First-principles data

r2SCAN meta-GGA gives IrIn5 in I4/mcm a formation energy from the elements of -0.2 eV/atom.
rigid-ion Morse (force field) predicts that a MgO₆Sc₂Sn(101̄0) slab in P3̄m1 (5.8 Å film) has a γ_surf of 0.9 J m-2.
MACE-MPA-0 (machine-learned potential) predicts that V₄W₅ in C2/m has a G_VRH of 92.48 GPa, a VRH-averaged elastic modulus E of 250.9 GPa, a Poisson's ratio (Hill) of 0.356, a longitudinal acoustic velocity (polycrystalline average) of 5.481 km s⁻¹, a S-wave velocity of the polycrystalline material of 2.588 km s⁻¹ and a Debye temperature derived from elastic moduli of 351.5 K.
PBEsol+D3 predicts that Pb replacing Mg (Pb_{Mg}) in cubic perovskite Cl₃MgRb (1 in 7) (remark: doubtful: it includes the strain energy of another functional's geometry) has a substitutional energy of 2.9 eV.
r2SCAN meta-GGA gives GeSiTi₄ in P4/mcc an a of 6.158 angstrom and a c lattice constant of 4.996 angstrom.
GW (G₀W₀@r2SCAN) predicts that neutral antisite Zn on the Bi sublattice (Zn_{Bi}) (site 1 of 2) in Bi₂MnO₆Zn in R3 (30-atom cell) has a calculated largest eigenvalue gap in the neighborhood of the Fermi level of 1.093 eV and a calculated HOMO-LUMO gap of 1.093 eV.
HSE06 hybrid DFT predicts that vanadium replacing Ti in Cu₂Ti in Fd3̄m (1 in 8) has a DOS within ~0.4 eV of EF of 0.422 states/eV per atom, a spin polarization near the Fermi level of -6.92 % and a maximum local spin moment of 2.991 μB.
N12 predicts that Zr2Ni3 in Cmce has a DOS within ~0.4 eV of EF of 1.014 states/eV per atom.
HSE06 hybrid DFT gives an Al₅Cu₄Rh(1 1 0) slab in P4/m (4.6 Å film) a workfunction of 4.2 eV.
DFT (PBEsol) gives In replacing Zn (In_{Zn}) (next to 3 Se and 1 Te) in Se₂TeZn₃ in C222 (1 in 12) a substitutional energy of 1.2 eV.
r2SCAN meta-GGA predicts that the (10-10) surface of Mg3Y3Au2Ga in P-62m (19.7 Å film) (remark: doubtful) has a DOS within ~0.2 eV of EF of 0.643 states/eV per atom.
r2SCAN meta-GGA predicts that Sn replacing Al (Sn_{Al}) in AlMoV₆ in Pm3̄ (1 in 4) has a DOS within ~0.4 eV of EF of 0.982 states/eV per atom.
r2SCAN meta-GGA gives Sn substituting for Ga in Sr2CuGaO3S in P4/nmm (12.5% Sn) an a of 3.899 angstrom, a c lattice constant of 15.71 angstrom, an average bond length at the dopant site (5 nearest neighbors) of 2.064 angstrom and a relative variation of the volume per atom of 1.901 %.
EV93 predicts that a (11-20) film of Br₆CdInTl (about 10 Å thick, with Cl for the outermost Br) has a valence band maximum below the vacuum level of 6.8 eV.
HSE06+D3(BJ) predicts that HfSSe₉Zr₄ in Cm has a calculated Eg of 1.0 eV.
HISS predicts that a Na₂Se₄TaV(112̄0) slab in P6̄m2 (3.5 Å film) has a magnetic moment per atom of 0.2 μB/atom.